First-principles data

AlSc2N3 (Immm, orthorhombic), shear strain of +6.75% between the [001] and [100] directions by PBEsol -> total energy per atom referenced to zero strain 18.94 meV atom⁻¹, tangential stress 8.861 GPa
SrSnO2 (P4mm) by TASK (remark: doubtful) -> directionally averaged hole effective mass (harmonic mean) 0.686 m_0